{"compound": "Ti₃N", "space_group": "#167", "method": "GFN1-xTB (tight binding)", "minimum optical phonon frequency ω_min at the Γ point (imaginary modes negative) [cm^-1]": 160.8}
{"compound": "GaCo₂Y₂", "space_group": "#71", "method": "HSE06", "minimum optical phonon frequency ω_min at the Γ point (imaginary modes negative) [cm^-1]": 114.0}
{"compound": "MgCdSTe", "space_group": "#25", "system": "(100) plane strained biaxially by -0.75%", "method": "r2SCAN", "minimum optical phonon frequency ω_min at the Γ point (imaginary modes negative) [cm^-1]": 54.38, "mean electronic dielectric constant ε∞": 5.430, "zero-frequency electronic refractive index (directional average)": 2.330}
{"compound": "Na3HF2", "space_group": "P-3m1", "method": "LDA", "minimum optical phonon frequency ω_min at the Γ point (imaginary modes negative) [cm^-1]": 126.7}